compound & space group & method & result \\
\hline
V$_2$Ru$_5$Ir & Cm & r²SCAN & V 3d orbital occupancy per atom 3.8; V 3d-band center vs. E$_F$ (occupied states) -2.12 eV; Ru 4d orbital occupancy per atom 7.2; Ru 4d-band center vs. E$_F$ (occupied states) -2.98 eV; Ir 5d orbital occupancy per atom 7.8; Ir 5d-band center vs. E$_F$ (occupied states) -3.87 eV \\
Rb$_2$SiTe$_2$Se & C2/m & HSE & computed band gap 2.28 eV \\